near-surface diffusion of atomic N into the Mo(110) slab, the most weakly bound atom of an adsorbed layer of 5.3 N atoms/nm² (3 per cell), with the others left on the surface, from its most stable site on the surface to that up to 2.15 Å deep / RPBE on rescaled rev-vdW-DF2 geometries (remark: not checked against measurements) / overall energy barrier without zero-point correction: 2.33 eV
the reaction SiHF* → SiF* + H* on Ir(111) / RPBE//rev-vdW-DF2 (remark: the saddle is mainly another motion than the bond's breaking) / barrier height from the adsorbed reactant to the transition state: 0.06 eV
Pb grown pseudomorphically on Nb(100) / rev-vdW-DF2 (remark: the same calculation in r2SCAN+rVV10 missed its lab check on wetting) / formation energy per atom of monolayer 1 relative to the unstrained bulk metal (negative = wetting): -0.98 eV / layer 2 addition energy per atom, relative to the equilibrium bulk metal: 0.05 eV / γ(1 ML/substrate) − γ(bare substrate), with μ_metal = E_bulk: -1.45 J m⁻² / E_buried − E_overlayer per film atom, for the first monolayer under the top substrate layer: 2.45 eV
gas-phase reaction Al(hfac)Cl2 → Al(CF3C(O)CHCO)Cl2 + CF3, hfac: hexafluoroacetylacetonate / a collision-limit estimate on ωB97M(2)//PBE0-D3(BJ) with Lindemann falloff (remark: not checked against measurements) / log10 of the upper-bound first-order rate constant (s⁻¹) at 300 °C under 100 Pa of N2: -15.9
amorphous InGaZnO4 of low density (5.53 g/cm³), O atom (of a hydroxyl; neighbours Ga at 1.92 Å (which has 4 O), Zn at 1.96 Å (4 O), Zn at 2.39 Å (5 O); H at 0.974 Å; 0.97 Å from the defect) at interstitial H (charge +1; as a hydroxyl; nearest metals Zn at 2.3 Å, Ga at 2.4 Å, Zn at 2.8 Å, Zn at 2.9 Å and Zn at 3.1 Å) / HSE06 ΔSCF on r2SCAN geometries (remark: a learned potential made the glass; without the cell's charged background, about 0.2 eV higher per unit of positive charge) / XPS chemical shift ΔEb of the O 1s level relative to its mean in the defect-free film: 2.10 eV
ethylbenzene-covered Ru(10-11), 1.59 nm² cell, PhEt: ethylbenzene / RPBE//rev-vdW-DF2 (remark: not checked against measurements) / mean adsorption energy (per adsorbate, negative for favorable adsorption) at a surface density of 0.6 nm⁻²: -0.75 eV / mean adsorption energy (per adsorbate, negative for favorable adsorption) at a surface density of 1.3 nm⁻²: -0.64 eV / mean adsorption energy (per adsorbate, negative for favorable adsorption) at a surface density of 1.9 nm⁻²: -0.49 eV / mean adsorption energy (per adsorbate, negative for favorable adsorption) at a surface density of 2.5 nm⁻²: -0.09 eV
polar orthorhombic (Pca21) ZrO2 with Sc on 12.5% of the cation sites and Nb on 12.5% of the cation sites, stress-free, one quasi-random Zr24Sc4Nb4O64 cell / r2SCAN+rVV10 / Bader charge of Sc (average): 2.13 e / Bader charge of Zr (average): 2.69 e / Bader charge of Nb (average): 2.88 e / Bader charge of O (average): -1.32 e
extra Al atom adsorbed on the terminating Al layer of CsCl-type RhAl(111), ideal cut, lowest-energy termination / RPBE (remark: the same calculation in r2SCAN missed its lab check on pure metals' adatoms; this ideal face wouldn't be stable in equilibrium) / migration barrier: 0.86 eV
gas-phase reaction WF6 + SiH(OSiH3)3 → W(Si(OSiH3)3)F5 + HF, second reactant: a molecular model of a hydride; surface modeled: silica / r2SCAN-D4//ωB97X-D3(BJ) (remark: not checked against measurements) / activation enthalpy ΔH‡ at 298 K for the singlet pathway from isolated reactants: 198.5 kJ mol⁻¹
Si4O5N2 on (001)-oriented Si, N vacancy (charge +1; 1.0 Å into the amorphous Si4O5N2 from the interface; nearest its centre are O at 0.3 Å, Si at 1.7 Å and Si at 1.9 Å) in a stack / PBEsol on HSE06 geometries (remark: atoms' shifts narrowly missed their lab check; one small model of the interface; atoms move off their sites) / change in initial-state Si 2p binding energy caused by the defect at one atom 3.7 Å from its centre: 0.57 eV / initial-state Si 2p BE shift due to the defect for the atom with the lower of 2 distinct values 3.8 Å from its center: 0.31 eV / defect-induced Si 2p XPS binding energy shift in the initial-state approximation for the one atom of the higher-valued of 2 types located 3.8 Å from the center of the defect: 0.42 eV / change in initial-state O 1s binding energy caused by the defect at one atom 4.0 Å from its centre: 0.30 eV / change in initial-state Si 2p binding energy caused by the defect at one atom 4.0 Å from its centre: 0.27 eV
gaseous GeH2Cl2, name: dichlorogermane / binary-encounter-Bethe (BEB) theory on Hartree-Fock orbitals with an ωB97M-V threshold / maximum total ionisation cross section by electron impact: 9.95 Å²
amorphous indium-gallium oxide (3:1 In:Ga), O atom (bonded to 1 In and 2 Ga at 1.87 to 2.35 Å), defect-free, quenched sample 1 / LAK on r2SCAN geometries (remark: such values missed their lab check; a learned potential made the glass) / oxygen-17 quadrupolar coupling C_Q: 4.24 MHz